DFT results

According to r²SCAN, a Ga atom (bonded to 4 O; 3.44 Å from the defect) at interstitial H (charge +1; as a hydroxyl; nearest metals Ga at 2.3 Å, In at 2.5 Å, In at 2.8 Å, In at 3.1 Å and Zn at 3.2 Å) in amorphous InGaZnO₄ quenched at 3 K/ps (remark: not checked against measurements; a learned potential made the glass; without the cell's charged background, about 0.2 eV higher per unit of positive charge; with the core hole its sign may differ) has an initial-state contribution to the Ga 1s binding energy shift from the average over Ga atoms in the defect-free film of -0.31 eV and a Ga 1s binding energy shift in the initial-state approximation, relative to the same atom without the defect of 0.10 eV.